When Hf on Mg's site in MgO (space group Fm-3m) (charge +1, 1 unpaired electron) is calculated with r²SCAN, the Hf–O distance to the 2 nearest O neighbors is 2.08 angstrom, the Hf–O stretching force constant for the 2 nearest O neighbors is 7.4 eV/Å², the hafnium–oxygen separation for the 3rd to 6th closest neighbouring oxygen atoms is 2.17 angstrom and the spring constant for stretching between hafnium and the 3rd to 6th closest oxygen atoms is 7.2 eV/Å².